When a (100)-oriented surface of RbCl<sub>3</sub> (P-1, #2) (22.0 Å film) is calculated with PBEsol, the electron affinity (EA) is 4.47 eV.